DFT results

DFT-PBEsol run on In2Ni3Se2 shandite, Te(Se), substituted fraction x = 1/8 finished: N(E) within ~0.4 eV of EF = 0.506 states/eV per atom
DFT-PBEsol run on Co2HfSi2 (I4/mmm) finished: N(E) within ~0.4 eV of EF = 0.547 states/eV per atom
DFT-PBEsol run on (100)-oriented FeRh3Sc4 surface (I4/mmm, tetragonal), film 8.9 angstroms in thickness finished: workfunction = 4.11 eV
DFT-r2SCAN run on I3Sc, two-dimensional structure finished: theoretical largest gap near EF = 2.563 eV, theoretical E_LUMO − E_HOMO = 2.563 eV
DFT-HSE06 run on BaZn2Sb2, (100) film, about 13 Å thick (on the ordered crystal's own axes) finished: N(E) within ~0.2 eV of EF = 0.290 states/eV per atom
DFT (LDA) run on MgTi2Sn (P4/mmm) (remark: doubtful: it includes the strain energy of another functional's geometry) finished: heat of formation = -0.20 eV atom⁻¹
DFT-HSE06 run on Mg7Sb (P-6m2), neutral Mg vacancy (site 3 of 3), 48-atom cell (remark: doubtful) finished: N(E) within ~0.4 eV of EF = 0.355 states/eV per atom
DFT-r2SCAN run on Hf4O (C2/c, monoclinic), Ta(Hf) (14-fold site), substituted fraction x = 1/24 finished: lattice parameter a = 6.420 angstrom, lattice parameter b = 11.15 angstrom, unit-cell parameter c = 5.062 angstrom, doped-site bond distance d_avg, averaged over the 2 nearest neighbours = 2.198 angstrom, atomic volume change ΔΩ/Ω0 = -0.734 %
DFT-HSE06 run on (010)-oriented Mg2O3Zn surface (Cmmm, orthorhombic), film 19.1 angstroms in thickness finished: theoretical energy gap = 3.23 eV
r2SCAN-L run on TiW7 (Im-3m), neutral W vacancy (next to 2 Ti and 6 W), 32-atom cell finished: N(E) within ~0.4 eV of EF = 0.594 states/eV per atom
DFT-PBEsol run on (11-20)-oriented ordered ScTe0.5S0.5 surface (P6_3/mmc, hexagonal), film 5.7 angstroms in thickness finished: E_surf = 1.00 J m⁻²
DFT-HSE06 run on NiO8Pt3 (R-3m, rhombohedral) finished: average electron effective mass = 2.05 m_0
DFT (LDA) run on Mo2CrWMn2Al2 (P-4m2) (remark: doubtful) finished: cell volume per atom = 13.0 A^3/atom
DD-RSH-CAM run on SiO2 (Pnnm), N substituting for O (site 1 of 3), 6.25% N finished: theoretical E_LUMO − E_HOMO = 7.226 eV, total spin moment per cell = 1 μB, largest local magnetic moment (spin contribution) = 0.642 μB
SevenNet-0 (machine-learned potential) run on Nb6FeAs2 (P-62m) finished: elastic stiffness coefficient c44 = 22.26 GPa, Poisson's ratio from the Hill-averaged bulk and shear moduli = 0.425, isotropic aggregate VP = 4.989 km s⁻¹, S-wave velocity of the polycrystalline material = 1.804 km s⁻¹, θD^el = 238.9 K
N12 run on (010)-oriented Ge2Ni2Pd4Si surface (Amm2, orthorhombic), film 21.7 angstroms in thickness finished: N(E) within ~0.2 eV of EF = 0.299 states/eV per atom
SevenNet-0 (machine-learned potential) run on Ba6O5F (C2/m) finished: heat of formation = -2.64 eV atom⁻¹
DFT-r2SCAN run on AgCa2In (Fm-3m, cubic) finished: N(E) within ~0.4 eV of EF = 0.592 states/eV per atom
HISS run on Ba2Cu2O3, (100) film, about 13 Å thick (on the ordered crystal's own axes), with Pb for the outermost Ba finished: theoretical lowest direct bandgap = 2.458 eV
DFT-HSE06 run on (001)-oriented CsF2 surface (I4/mmm, tetragonal), film 17.8 angstroms in thickness (remark: doubtful: it includes the strain energy of another functional's geometry) finished: E_surf = 0.04 J m⁻²
MACE-MPA-0 (machine-learned potential) run on ordered In0.2Ga0.4Al0.4P (Cm, monoclinic) finished: min. optical phonon freq. at Γ (imag. as negative) = 71.58 cm-1
r2SCAN+SOC run on (110)-oriented AlIr2W surface (P4/mmm, tetragonal), film 10.0 angstroms in thickness finished: workfunction = 4.83 eV
DFT-PBEsol run on ordered KI1.5Br0.5 (C2/m, monoclinic) finished: maximum zone-centre vibrational frequency of the computational cell = 175.2 cm-1, ΔH_mix relative to KBr2 (C2/m) and KI2 (C2/m) = 49.13 meV per atom
DFT-r2SCAN run on FeMn2NiPd7Pt (Cm, monoclinic) finished: cell volume per atom = 14.3 A^3/atom
HSE12s run on Ca2CuO3 (Immm, orthorhombic) finished: N(E) within ~0.4 eV of EF = 0.099 states/eV per atom
DFT-r2SCAN run on (001)-oriented Ga2Os surface (Fddd, orthorhombic), film 10.9 angstroms in thickness finished: E_surf = 1.97 J m⁻²
DFT-PBEsol run on Ag5Cu2 (R-3m), In substituting for Ag (site 1 of 3), 1 in 20 (remark: doubtful) finished: N(E) within ~0.4 eV of EF = 0.258 states/eV per atom
DFT-HSE06 run on β-PbO2 (P42/mnm), Sr substituting for Pb, 1 in 8 finished: theoretical E_LUMO − E_HOMO = 0.000 eV, total spin moment per cell = 2 μB, largest local magnetic moment (spin contribution) = 0.479 μB
DFT-PBEsol run on AlGeLaO5 (C2/c, monoclinic) finished: cell volume per atom = 11.9 A^3/atom
DFT-PBEsol run on F6MgMnRb2 (P4/mmm, tetragonal), neutral V(Rb), 30 atoms/cell (remark: not the ground state) finished: theoretical largest gap near EF = 1.625 eV, theoretical E_LUMO − E_HOMO = 0.068 eV
PBEsol+DMFT run on HfPV2 (Cmcm, orthorhombic), neutral v(P), 24 atoms/cell finished: largest local d moment surviving at long times in the paramagnet = 0.269 μB, max. d-shell μ_inst = 1.911 μB
r2SCAN-L run on (001)-oriented CuPd2Pt surface (Cmcm, orthorhombic), film 9.6 angstroms in thickness (remark: doubtful) finished: N(E) within ~0.2 eV of EF = 1.454 states/eV per atom